DFT results

formula & space group & functional & result \\
\hline
Al$_4$PNSb$_2$ & Amm2 & r2SCAN meta-GGA & calculated density 3.894 g/cm3; nearest-neighbor distance averaged over all atoms 2.225 Å; unit-cell parameter a 3.827 Å; b-axis length 7.856 Å; cell parameter along the c axis 11.25 Å; avg. 1NN shell distance (Al site) 2.247 Å \\
NiHfSc & P4/nmm & r2SCAN meta-GGA & calculated density 7.970 g/cm3; nearest-neighbor distance averaged over all atoms 2.494 Å; unit-cell parameter a 4.377 Å; cell parameter along the c axis 6.136 Å; avg. 1NN shell distance (Sc site) 2.465 Å \\